Formula, System, Method, Remark, "Core-level Ru 3d5/2 binding energy (from the Fermi level, calibrated to one measured line) [eV]", Core-level Ru 3d5/2 binding-energy shift (relative to the substrate's own line) [eV]
clean Ru(0001) surface, "surface Ru atom (bonded to H and 9 Ru; level with the adsorbate-free surface's top heavy atom; one of 2 alike) beside reacted MeCHO (split into C2H3O (on Ru) and H (on Ru)), 0.99 nm⁻² coverage", PBEsol ΔSCF on r2SCAN+rVV10 geometries, other products may be lower, 279.63, -0.36